Calculated properties

AgCuTlInS4 (I-4) by DFT (r2SCAN) => theoretical band-gap energy 0.00 eV